Calculated properties

| Compound | Space group | System | Method | Remark | Result |
|---|---|---|---|---|---|
| the gas-phase ligand exchange WO2Cl2 + Al(CH3)3 → WO2(CH3)Cl + Al(CH3)2Cl | - | - | PW6B95-D3(BJ)//ωB97X-D3(BJ) | not checked against measurements | enthalpy change of the reaction at 298 K -53.6 kJ/mol |
| Sc-substituted GaN in the zinc blende structure, with a Sc cation site fraction of 25% | - | zero stress, one Ga36Sc12N48 special quasirandom structure (SQS) | r2SCAN+rVV10 | not checked against measurements | total energy relative to the wurtzite structure 61.1 meV per formula unit |
| the reaction Ru(OH)* → Ru* + OH* on Ru(10-15) | - | - | harmonic transition-state theory on optB88-vdW//rev-vdW-DF2 | the same calculation in rev-vdW-DF2 missed its lab check on barriers | log₁₀ of the forward rate constant k_f (s⁻¹) at 200 °C 7.9; log₁₀ of the forward rate constant k_f (s⁻¹) at 300 °C 8.8; log₁₀ of the forward rate constant k_f (s⁻¹) at 400 °C 9.5; lg(k_rev/s⁻¹) at 300 °C, site-normalised, unit coverages 7.7 |
| pristine (10-10) face of GaN | - | ordered monolayer of the thiol C18H38S (R-SH → RS* + H*, R = octadecyl, H* on a surface anion), packing density 3.04 molecules/nm², 1 per supercell | rev-vdW-DF2 | this kind of calculation missed its lab check | coating thickness t (highest atom of the surface before coating to highest atom of the monolayer, H ignored) 14.1 Å |
| a-SiO2 with an OH site density of 4.1 sites/nm² | - | reaction [CH3O3S]* + Ru(EtCp)2 → EtCp* + [CH3O3S]Ru(EtCp) (Ru(EtCp)2 = bis(ethylcyclopentadienyl)ruthenium) at a full inhibitor layer of methanesulfonic acid (bound by MeSO3H + OH* → CH3SO3* + H2O; 3.4 per nm²), cell footprint 1.45 nm² | ωB97M-V//r2SCAN+rVV10 | not checked against measurements; from a constrained structure, not a true saddle; one patch of a glass that a learned potential made; the constraint may raise the top; the slab has a lower form | saddle-point energy relative to the isolated reactants 2.87 eV; E_a from the adsorbed state 3.74 eV |
| adsorbed NH3 on β-Si3N4(10-10) with surface densities of 4.5 nm⁻² NH2 and 4.5 nm⁻² NH | - | intact molecule, surface coverage 0.76 nm^-2 | r2SCAN+rVV10 | - | shortest H-bond distance r(H···N), surface-donated 2.12 Å; maximum adsorption-induced N–H bond length change 0.006 Å |
| 4H-carborundum | - | Hg_{Si}, at the h site of Si, total magnetic moment 2 μ_B for q = 0 and 1 μ_B for q = -1 | hybrid DFT (HSE06) | such energies were too low in their lab check | photon energy of vertical emission on electron capture at charge 0, if radiative 1.80 eV; Franck-Condon photoionization energy for electron release from charge -1 2.36 eV; vertical emission energy for radiative hole capture at charge state -1 0.78 eV; vertical photoionization energy for hole emission from charge state 0 1.34 eV |
| SiO2 layer on Si0.75Ge0.25(001) strained to match silicon in-plane | - | Si dangling bond (backed by two Si and one Ge, a centre of the Pb family) near the interface, 0.9 Å into the Si0.75Ge0.25 from interface 1, total charge 0, reaction: Si-H → H in one of that atom's back bonds | RPBE | one path at one site in one model; the same calculation in HSE06 missed its lab check | forward energy barrier 1.61 eV; barrier height for the reverse reaction 0.03 eV; ΔE = E_final − E_initial 1.58 eV |
| diamond cubic Si | Fd-3m | interstitial Ca, charge +1, spin 1/2, about C3v symmetry, nucleus: Ca with 10 Si at 2.55 to 2.83 Å, part of the defect and with the most spin | r2SCAN on HSE06 geometries | probably depends on the cell's size | quadrupole coupling constant e²qQ/h of ⁴³Ca 0.31 MHz; N↑ − N↓ in the atom's Voronoi cell 0.068 electrons |
| chlorine interstitial defect in amorphous In-Ga-Zn oxide of metal composition In:Ga:Zn = 3:2:1 | - | at a site hosting a chloride anion at q = -1, Cl coordinated to Zn (2.29 Å) and Ga (2.57 Å), E_F = E_C, ½Cl2 reference | hybrid DFT (HSE06) | a learned potential made the glass; not checked against measurements; one site in one model | charged-state formation energy (q = -1) 0.22 eV |
| rutile TiO2 with 1 Al for Ti and 1 Sb for Ti in 8 formula units | - | lowest arrangement found, stress-free, space group Cm, the ideal rutile cell's axes a ≤ b, single domain at 0 K and fixed strain | DFT (PBEsol) | the same calculation in r2SCAN+rVV10 missed its lab check; functionals disagree on whether it's polar; the cell is polar, so this may be a frozen ferroelectric's response; undoped rutile TiO2 comes out much too soft | mean zero-frequency dielectric permittivity ε(0) 163; static κ along the a axis 157; static permittivity in the b direction 157; static permittivity parallel to the c axis 176 |
| Rh(111) (clean surface) | - | C atom (bonded to H and 2 C, and to 2 Rh of the surface) of intact adsorbed Ru(EtCp)2, surface concentration Γ = 1.01 nm⁻² | PBEsol ΔSCF on r2SCAN+rVV10 geometries | not checked against measurements; partly dissociated, with a bond stretched by over 18% | C 1s BE shift from Ru(EtCp)2 vapor (reference atom: C bonded to H, 2 C and Ru, with heavy neighbors at 1.43, 1.43 and 2.18 Å), with the work function of the surface before adsorption added -0.15 eV |
| Mg in place of Hf at the 180° domain wall on (010) in polar orthorhombic (Pca21) HfO2 | - | with the tetragonal pattern reversed and the polar layers in register, which is locally Pbca, charge -2, defect at (0, 0, 0) of the non-polar parent's cell, one defect per 53 Å² of wall, wall moving with oxygen crossing the cation plane | r2SCAN on r2SCAN+rVV10 geometries | not checked against measurements; uncorrected for its images' field, which can attract the wall | activation energy of the single wall step that crosses the defect, taken in the easier direction 1.000 eV; activation energy for the domain wall to step through the defect (harder direction) 1.052 eV; overall DW propagation barrier across the defect site (easier direction) 1.017 eV; overall energy barrier for the domain wall to pass the defect, harder direction 1.052 eV |
| pair of neutral P and Kr atoms in vacuum | - | pair energy minus the sum of the isolated-atom energies, lowest state found | scalar-relativistic PBE0 | not checked against measurements | interaction potential at an internuclear distance of 0.2 Å 10123.7 eV; interaction potential at an internuclear distance of 0.25 Å 6249.6 eV; interaction potential at an internuclear distance of 0.3 Å 4060.9 eV; interaction potential at an internuclear distance of 0.35 Å 2778.8 eV; interaction potential at an internuclear distance of 0.4 Å 1992.1 eV; interaction potential at an internuclear distance of 0.45 Å 1478.0 eV |
| InF3(01-12) | - | top In atom (originally bonded to 6 F) carrying 2 Me2amd (the surface has 2 F fewer; Me2amd = N,N'-dimethylacetamidinate), simulation cell with a 1.17 nm² cross-section parallel to the surface | r2SCAN+rVV10 | a state may be metastable | Bader charge q of the indium atom 2.05 e; overall QTAIM (Bader) charge of the ligands -0.83 e; distance the In atom is displaced outwards 0.31 Å; shortest bond length between the In atom and the surface 2.11 Å; number of surface atoms still bonded to the In atom 4 |
| bare W(110) slab | - | MoCl5 adsorbed on a full inhibitor layer of trimethoxy(propyl)silane (bound by Si(nPr)(OMe)3 → SiC5H13O2* + CH2O* + ½ H2; 2.0 per nm²), less one molecule per cell,, cell footprint 1.48 nm² | r2SCAN+rVV10 | the reference layer relaxed to a lower form | closest Cl···W contact, Cl of the molecule to W of the surface 2.43 Å; closest Mo···W contact, Mo of the molecule to W of the surface 2.58 Å; elevation of the precursor's Mo above the highest non-hydrogen atom of the undisturbed layer -3.0 Å; net Bader charge on the adsorbed molecule -1.94 e |
| a-SiBCN containing 8 at.% H (Si28B24N54C8H10 cell) | - | one CO molecule, at one cell's bottleneck, in a ring of 4 Si, 4 B, 2 C and 6 N atoms, centred 1.84 Å from the nearest atom of the undisturbed glass, closest contact O to H 1.88 Å, at the transition state | r2SCAN+rVV10 | the glass is a bond-switching model; for the intact gas, which may also react with the glass | total Bader charge of the molecule -0.17 e; intramolecular bond length 1.152 Å; largest atomic displacement u_max (glass atoms only) 0.46 Å; glass-network distortion energy ΔE_dist 0.31 eV |
| single Ti atom on suspended graphene with a hexavacancy (one C6 ring missing) whose 6 rim atoms are each saturated with one F | - | - | r2SCAN+rVV10 | not checked against measurements; a trap on the path costs more to leave | through-sheet diffusion barrier from where the atom lands 0.51 eV |
| amorphous indium gallium zinc oxide with an atomic ratio of In:Ga:Zn = 4:2:3 | - | O atom (bonded to 3 In; 2.98 Å from the defect) at an O vacancy (charge 0; the missing O was bonded to 2 In and 1 Ga; nearest metals Ga at 1.6 Å, In at 1.8 Å, In at 1.9 Å, In at 3.1 Å and Ga at 3.3 Å) | HSE06 on r2SCAN geometries | such values missed their lab check; a learned potential made the glass | C_Q (e²qQ/h) of ¹⁷O 4.70 MHz |
| Cu (copper) | Fm-3m | interstitial O paired with Ru substituting for Cu, 3.09 Å pair in a 108-site cell, 3 host atoms common to both first shells, O–Cu coordination number 6 | DFT (r2SCAN) | - | minimum O-Cu distance 1.97 Å |
| amorphous In-Zn oxide (In:Zn = 1:5) | - | Zn atom (bonded to 4 O; 3.98 Å from the defect) at an O vacancy holding one H (charge -1; as H on metal; the missing O was bonded to 4 Zn; nearest metals Zn at 1.8 Å, Zn at 1.9 Å, Zn at 2.2 Å, Zn at 2.8 Å and Zn at 3.4 Å) | DFT (r2SCAN) | not checked against measurements; a learned potential made the glass; it may ionize in a larger cell; metals trap two of the electrons, and in HSE06 such forms are almost never as stable as charge +1; without the cell's charged background, about 0.2 eV higher per unit of positive charge; with the core hole its sign may differ | initial-state Zn 1s binding energy relative to the average for zinc in the defect-free film 0.22 eV; initial-state Zn 1s core-level binding energy shift relative to the same atom in the defect-free structure 0.03 eV |
| wurtzite cadmium(II) selenide | - | W_{Cd} | r2SCAN+rVV10 with HSE06 band edges | spin-orbit coupling matters here, and is left out; less sure for a partly filled d or f shell | transition level ε(+2/+1) measured from the VBM 1.33 eV; transition level ε(+2/+1) measured down from the CBM 0.25 eV |
| HfO2 (amorphous, 6.7 surface OH per nm²) | - | C atom (bonded to 2 H, O and C; one of 4 alike) of intact adsorbed Si(OEt)4, surface concentration Γ = 0.84 nm⁻² | PBEsol ΔSCF on r2SCAN+rVV10 geometries | not checked against measurements; one small patch, and a learned potential made the glass; a bond of the surface opens | core-level C 1s binding-energy shift (relative to C bonded to 2 H, O and C in gaseous Si(OEt)4) -0.95 eV |
| gaseous Si(OH)3(OMe) | - | name: trihydroxy(methoxy)silane | ωB97M-V//ωB97X-D3(BJ) | - | O 2p contribution to the orbital from which the electron is removed in vertical ionisation 77 %; H 1s contribution to the orbital from which the electron is removed in vertical ionisation 13 %; C 2p contribution to the orbital from which the electron is removed in vertical ionisation 7 %; r.m.s. radius of the orbital that loses an electron on vertical ionisation 1.5 Å |
| gas-phase dissociative ionization e⁻ + SiMe3F → SiMe2F⁺ + CH3 + 2 e⁻ | - | - | PBE0-D3(BJ)//ωB97X-D3(BJ) | not checked against measurements | thermodynamic energy threshold E_thr at 0 K 10.70 eV |
| cleavage of the WO(OH)–OH bond in gas-phase WO(OH)2 | - | - | r2SCAN-D4//ωB97X-D3(BJ) | not checked against measurements | BDE at 0 K 5.18 eV |
| an O vacancy with added S near the interface of amorphous Al2O3 on amorphous InGaZnO4 | - | 2.4 Å into the amorphous InGaZnO4 from interface 1 | HISS | one site in one model; one charge is only metastable; the glass itself may hold the carrier; includes a wider rearrangement of the stack; the same calculation in HSE06 missed its lab check | trap energy E_T − E_V for the +4/+3 transition, with respect to the a-InGaZnO4 valence band 3.63 eV |
| a Si dangling bond (backed by three Si) near the interface of nitrided SiO2 on Si(001) | - | 1.4 Å into the Si from interface 1, Fermi level at the VBM of Si, against H2 molecules | hybrid DFT (HSE06) | one site in one model; not checked against measurements | defect formation energy at charge +1, measured from the H-passivated configuration of the site 1.28 eV; defect formation energy at charge 0, measured from the H-passivated configuration of the site 1.20 eV; defect formation energy at charge -1, measured from the H-passivated configuration of the site 2.02 eV |
| an isolated pair of neutral Cs and W atoms | - | lowest electronic state found, relative to the separate atoms | scalar-relativistic CCSD(T) | not checked against measurements; lacks spin-orbit coupling, which matters here; less sure, as one determinant describes the pair poorly | interaction potential at an internuclear distance of 2.6 Å -0.432 eV; interaction potential at an internuclear distance of 2.8 Å -0.923 eV |
| amorphous Si28B6P4O75 (BPSG, 3 B : 2 P : 14 Si) | - | one Ne atom, lowest-energy solute site in one amorphous cell, centred 2.92 Å from the nearest atom of the solute-free host, minimum solute–host separation r(Ne–O) = 2.93 Å | r2SCAN on r2SCAN+rVV10 geometries | not checked against measurements; the glass is a bond-switching model | solution energy E_sol (gas-phase reference, negative = bound) -0.06 eV |
| Ti3AlC(001)–amorphous HfO2–Ti3AlC(001) junction | - | O atom (bonded to 3 Hf at 1.97 to 2.08 Å; 4.1 Å into the amorphous HfO2 from the electrode's outer plane) in a stack | LAK ΔSCF on r2SCAN geometries | atoms' shifts narrowly missed their lab check; one small model of the interface; the stack's own moments are left out; the shift's zero is unsure by a few tenths of an eV | O 1s XPS chemical shift referenced to the average binding energy of amorphous HfO2 sites 3 to 5.5 Å from the metal -0.26 eV |
| an SnS-type monolayer of SnS | - | at -2% biaxial strain, relaxed from a polar start | DFT (LDA) | not checked against measurements; it has no polar well | valence band edge E_v relative to the vacuum above the top surface -4.628 eV; conduction band minimum relative to the top vacuum level -3.544 eV |